Computed values

| formula | space group | system | method | remark | result |
|---|---|---|---|---|---|
| Rh2Ti2Y | I4/mmm | (100) facet, film 8.4 angstroms in thickness | r²SCAN+SOC | - | density of states within about 0.2 eV of the Fermi level 1.279 states/eV per atom |
| PbSeSnTe | I-4m2 | - | rSCAN | - | calculated band gap 0.0 eV |
| TiSn2S6 | P-31m | sheet, 2 layers | rev-vdW-DF2 | - | cleavage energy 0.3 J/m2 |
| Ir4Ni | I4/m | (100) facet, film 6.0 angstroms in thickness | HSE06 | - | calculated band gap 0.0 eV |
| CaRuBN | P4/nmm | - | PET-OMAD-S (machine-learned potential) | - | energy of formation -0.8 eV/atom |
| Y2HfZrZn12 | P-6m2 | - | LDA | - | density of states within about 0.4 eV of the Fermi level 0.439 states/eV per atom |
| HfIr2Mn | Pmmm | neutral hafnium-on-iridium antisite (Hf_Ir) (site 2 of 2), 32-atom supercell | GAM | - | density of states within about 0.4 eV of the Fermi level 0.481 states/eV per atom; net spin moment of the cell 0.002 μB; largest spin moment on one atom 3.765 μB |
| Ga3PtRu2 | P4/mmm | neutral vacant gallium site (Va_Ga) (next to 6 Ga, 4 Pt and 4 Ru), 24 atoms per supercell, pure elements as reference | HSE06 | doubtful: it includes the strain energy of another functional's geometry | defect formation energy 2.9 eV |
| CGa2Nb3 | P4_132 | (001) facet, film 8.8 angstroms in thickness | r²SCAN | - | mean distance to the nearest neighbour 2.277 Å; distance between the film's outermost nuclei 7.963 Å; shortest distance between two atoms 1.957 Å |
| CsIF | I4/mmm | (001) surface, 10.5 Å film | EV93 | - | work function 5.8 eV |
| CsCl-type TcV | - | (110) facet, film 4.2 angstroms in thickness | r²SCAN+SOC | - | surface energy 3.1 J/m2 |
| Li2TeS3 | P21/c | (010) surface, 17.0 Å film | LDA | doubtful: it includes the strain energy of another functional's geometry | surface energy 0.7 J/m2 |
| GePd5PtSi2 | Amm2 | copper substituting for palladium (Cu_Pd) (site 3 of 3), site fraction 1/20 | PBEsol | - | substitution energy 0.7 eV |
| AuSb2Sn3 | I4/mmm | magnesium substituting for tin (Mg_Sn) (next to 4 Au and 2 Sb), site fraction 1/15 | rev-vdW-DF2 | - | density of states within about 0.4 eV of the Fermi level 0.462 states/eV per atom |
| Ge2SiSr5 | I4/mcm | - | r²SCAN-L | - | density of states within about 0.4 eV of the Fermi level 0.504 states/eV per atom |
| tetragonal AgCl2Cs | - | (100) facet, film 9.9 angstroms in thickness | WC | - | electron affinity 3.1 eV |
| tungsten dichloride dioxide | Cc | free-standing 2D crystal, 3-layer-thick film | MGGAC | - | electron affinity 6.0 eV |
| GeTiY | I4/mmm | neutral germanium-on-titanium antisite (Ge_Ti), 30-atom supercell | r²SCAN | - | density of states within about 0.4 eV of the Fermi level 0.534 states/eV per atom; spin polarisation near the Fermi level 8.84 %; net spin moment of the cell 17.3 μB; largest spin moment on one atom 1.196 μB |
| BaMgAl3 | I-4m2 | In substituting for Mg, 1 in 9 | HSE06 | doubtful: it includes the strain energy of another functional's geometry | substitution energy -0.5 eV |
| Ga2Ir2LaSr | P-3m1 | platinum substituting for iridium (Pt_Ir), site fraction 1/8 | HSE06 | - | density of states within about 0.4 eV of the Fermi level 0.487 states/eV per atom |
| ordered Zr0.5Hf0.5S1.5Te0.5 | Cm | - | TM | - | calculated band gap 0.0 eV |
| Ge8Se3STe4 | - | sheet | r²SCAN | doubtful: it includes the strain energy of another functional's geometry | energy of mixing from Ge2SeTe and Ge2STe as such sheets -0.831 meV/atom |
| CHf2N | I4_1/amd | sulfur substituting for nitrogen (S_N), site fraction 1/8 | optPBE-vdW | doubtful: it includes the strain energy of another functional's geometry | substitution energy 2.3 eV |
| Al3Pd4Ti | R-3m | (11-20) facet, film 8.7 angstroms in thickness | PBEsol | - | surface energy 1.5 J/m2 |